Simulation summary

formula  functional  remark  reaction enthalpy at 298 K [kJ/mol]
gas-phase ligand-exchange reaction WH(O)2Cl + AlH3 → WH2(O)2 + AlH2Cl  r2SCAN-D4//ωB97X-D3(BJ)  not checked against measurements  -7.1
gas-phase protolysis Nb((CH3)3CN)(N(CH3)2)3 + CH3OH → Nb((CH3)3CN)(N(CH3)2)2(CH3O) + HN(CH3)2  r2SCAN-D4//ωB97X-D3(BJ)  the same calculation in ωB97M-V missed its lab check on transition metals' reaction enthalpies  -59.0
gas-phase protolysis NiCp2 + HBr → NiCpBr + CpH  PW6B95-D3(BJ)//ωB97X-D3(BJ)  the same calculation in ωB97M-V missed its lab check on transition metals' reaction enthalpies  -3.7
gas-phase ligand exchange AlH(CH3CH(CH3)O)(CH3) + SiH4 → AlH2(CH3CH(CH3)O) + SiH3CH3  PW6B95-D3(BJ)//ωB97X-D3(BJ)  not checked against measurements  6.9
gas-phase ligand-exchange reaction IrH3F3 + AlH3 → IrH4F2 + AlH2F  r2SCAN-D4//ωB97X-D3(BJ)  not checked against measurements; a species has a lower, rearranged form; strong spin-orbit coupling is left out; a species is a high-lying quartet, not what would really form  -180.4